DFT results

We ran TASK on r²SCAN geometries on β-Ga₂O₃ (space group C2/m) doped with 1.6×10²¹ cm⁻³ As (4.17% substitution on the Ga sublattice) (periodic neutral impurity centers of C1h symmetry, 6 O in the first coordination shell, pristine r2SCAN lattice vectors, non-SOC calculation) (remark: not checked against measurements; another form is close in energy, and other methods may prefer it; one dopant per cell can't show mixed charge states) and found that its number of mobile carriers per dopant in the bands of the host is 0.00. When Si3Ge (P-4m2) with Ti on 6.25% of the Ge sites (7.5×10²⁰ cm⁻³) (ordered alloy, periodic array of neutral dopants, at the undoped r2SCAN lattice, no spin-orbit coupling) is calculated with r²SCAN (remark: not checked against measurements), the number of mobile carriers per dopant in the bands of the host is 0.00. We ran r²SCAN on cubic SiC (3C, F-43m) with 6.25% of the carbon atoms replaced by magnesium (3.0×10²¹ cm⁻³) (periodic impurity array (q = 0), undoped r2SCAN latt. params., site sym. 3m, w/o SOC) (remark: not checked against measurements; another form is close in energy, and other methods may prefer it; one dopant per cell can't show mixed charge states) and found that its number of mobile carriers per dopant in the bands of the host is 0.00. When S-doped 2H-WSe₂ (P63/mmc) with 1% of Se sites substituted (3.2×10²⁰ cm⁻³) (bulk layered structure, periodically repeated neutral impurities, r2SCAN+rVV10 lattice of the pure host, spin-orbit coupling not included) is calculated with r²SCAN on r²SCAN+rVV10 geometries (remark: not checked against measurements), the number of mobile carriers per dopant in the bands of the host is 0.00. We ran TASK on r²SCAN geometries on AlSb (space group F-43m) doped with Si to 1.1×10²¹ cm⁻³ (6.25% substitution of Al) (neutral dopants in a periodic supercell, lattice constants fixed at the undoped r2SCAN+rVV10 values, without SOC) (remark: not checked against measurements; one dopant per cell can't show mixed charge states) and found that its number of mobile carriers per dopant in the bands of the host is 0.00. We ran TASK on r²SCAN geometries on monoclinic Ga₂O₃ (β phase, C2/m) with a substitutional La density of 6.3×10²⁰/cm³ (1.67% of the Ga lattice sites) (neutral dopant in a periodic supercell, site coordinated by 6 O, undoped r2SCAN lattice parameters, without SOC) (remark: not checked against measurements) and found that its number of mobile carriers per dopant in the bands of the host is 0.00. We ran TASK on r²SCAN geometries on Tl-substituted GaAs (F-43m, 1.56% Tl occupancy on the Ga site, 3.4×10²⁰ cm⁻³) (periodic neutral impurities, r2SCAN lattice of the undoped host, spin-orbit coupling neglected) (remark: not checked against measurements) and found that its number of mobile carriers per dopant in the bands of the host is 0.00. We ran r²SCAN on r²SCAN+rVV10 geometries on Tc-doped 2H-WSe₂ (P63/mmc) with 4.17% of W sites substituted (6.7×10²⁰ cm⁻³) (bulk layered crystal, periodic neutral dopants, undoped r2SCAN+rVV10 lattice, site symmetry mm2, no SOC) (remark: not checked against measurements; another form is close in energy, and other methods may prefer it; one dopant per cell can't show mixed charge states) and found that its number of mobile carriers per dopant in the bands of the host is 0.00. When Zn₂SnO₄ (P₄₁₂₂) with 25% Si substitution for Sn (3.1×10²¹ cm⁻³) (periodic neutral impurities, r2SCAN lattice of the undoped host, spin-orbit coupling neglected) is calculated with HSE06 on r²SCAN geometries (remark: not checked against measurements), the number of mobile carriers per dopant in the bands of the host is 0.00 and the calculated forbidden energy gap of the dopant-free host is 3.228 eV. When InGaZnO4 (R3m) with V on 11.1% of the Ga sites (1.4×10²¹ cm⁻³) (crystal with Ga and Zn in separate layers, periodic array of neutral dopants, at the undoped r2SCAN lattice, site symmetry m, no spin-orbit coupling) is calculated with TASK on r²SCAN geometries (remark: not checked against measurements; another form is close in energy, and other methods may prefer it; one dopant per cell can't show mixed charge states), the number of mobile carriers per dopant in the bands of the host is 0.00. We ran r²SCAN on InAlP₂ (P-4m2) with 3.12% of the P sites occupied by O (6.8×10²⁰ cm⁻³) (long-range-ordered alloy, regularly spaced neutral dopants, constrained to the pristine r2SCAN cell, no SO coupling) (remark: not checked against measurements; one dopant per cell can't show mixed charge states) and found that its number of mobile carriers per dopant in the bands of the host is 0.00. We ran LAK on r²SCAN geometries on 4H-SiC (P63mc) with Te on 1.56% of the C sites (7.6×10²⁰ cm⁻³) (periodic array of neutral dopants, site beside 4 Si (hexagonal), at the undoped r2SCAN lattice, site symmetry m, no spin-orbit coupling) (remark: not checked against measurements; another form is close in energy, and other methods may prefer it; one dopant per cell can't show mixed charge states) and found that its number of mobile carriers per dopant in the bands of the host is 0.00. We ran TASK on r²SCAN geometries on 4H-SiC (P63mc) with Pb on 2.78% of the Si sites (1.3×10²¹ cm⁻³) (periodic array of neutral dopants, site beside 4 C (hexagonal), at the undoped r2SCAN lattice, site symmetry 3m, no spin-orbit coupling) (remark: not checked against measurements; another form is close in energy, and other methods may prefer it) and found that its number of mobile carriers per dopant in the bands of the host is 0.00. We ran LAK on r²SCAN+rVV10 geometries on Br-doped 2H-MoS₂ (P63/mmc) with 2.08% of S sites substituted (7.7×10²⁰ cm⁻³) (3D bulk layered phase, charge-neutral ordered dopants, undoped r2SCAN+rVV10 cell, 3m dopant site, no spin-orbit) (remark: not checked against measurements; another form is close in energy, and other methods may prefer it; one dopant per cell can't show mixed charge states) and found that its number of mobile carriers per dopant in the bands of the host is 0.00. When Zn₂SnO₄ (P₄₁₂₂) with 12.5% Mo substitution for Sn (1.5×10²¹ cm⁻³) (periodic neutral impurities, r2SCAN lattice of the undoped host, spin-orbit coupling neglected) is calculated with r²SCAN (remark: not checked against measurements; one dopant per cell can't show mixed charge states), the number of mobile carriers per dopant in the bands of the host is 0.00. When Os-doped 2H-WSe₂ (P63/mmc) with 4.17% of W sites substituted (6.7×10²⁰ cm⁻³) (bulk layered crystal, periodic neutral dopants, undoped r2SCAN+rVV10 lattice, site symmetry mm2, no SOC) is calculated with TASK on r²SCAN+rVV10 geometries (remark: not checked against measurements; one dopant per cell can't show mixed charge states), the number of mobile carriers per dopant in the bands of the host is 0.00.